K₂AcLuSe₄ (space group P2/m) by MACE-MPA-0 (machine-learned potential) → lowest zone-center optical phonon frequency (negative if imaginary) 51.52 cm-1
Ba₂SrCaO₈ (space group Immm) by SevenNet-0 (machine-learned potential) (remark: doubtful: the cell and its end members may not have kept one structure) → enthalpy of mixing ΔH_mix from the Cmmm end members BaSrO₄ and BaCaO₄ -6.165 meV per atom
LaSc₂InN₄ (space group I4/mmm) by PET-OMAD-S (machine-learned potential) → cell volume per atom 13.4 Å^3/atom
CaMgAsI (space group R-3m) by HSE06+D3 → calculated energy band gap 2.55 eV